DFT results

According to DFT (PBEsol), orthorhombic Al₄PSb₃ (Pmm2) has a volume of 26.8 Å³ per atom.
According to DFT-LDA, SnSiO4 (P21) has a volume of 13.5 Å³ per atom.